First-principles data

* YBiCu2O2S2 [P4mm]: r2SCAN mean Bader charge (Y) 2.17 e, mean Bader charge (Bi) 1.85 e, mean Bader charge (Cu) 0.44 e, mean Bader charge (O) -1.33 e, mean Bader charge (S) -1.12 e